Computed values

At the rigid-ion Morse (force field) level, Ba$_{2}$O$_{6}$TiZr (P4mm, tetragonal) (space group Cm before optimization) (remark: doubtful) shows a volume of 13.8 Å³/atom.
At the SevenNet-0 (machine-learned potential) level, O$_{6}$Pb$_{2}$RuTi (I4/m, tetragonal) shows a volume of 12.5 Å³/atom.
According to DFT (r2SCAN), AlSi$_{3}$Ti$_{4}$ (I4/mmm, tetragonal) has a volume of 14.6 Å³/atom.
At the SevenNet-0 (machine-learned potential) level, Sr2ZrTiO6 (P4mm) shows a volume of 13.8 Å³/atom.
According to DFT-PBEsol, AlCNi3 (Pm-3m) has a volume of 10.4 Å³/atom.
According to PET-MAD-S 1.6 (machine-learned potential), Ge$_{3}$Pb$_{2}$Sn (I$\bar{4}$m2, tetragonal) ((001) biaxial strain, ε = +0.75%) has a volume of 31.4 Å³/atom.
At the PET-OMat-S (machine-learned potential) level, GaInO$_{4}$Zn (R3m, rhombohedral) (-0.5% [0001] uniaxial strain) shows a volume of 12.2 Å³/atom.
At the DFT-PBE level, Hf3Zr3Ge2O16 (C2) shows a volume of 11.1 Å³/atom.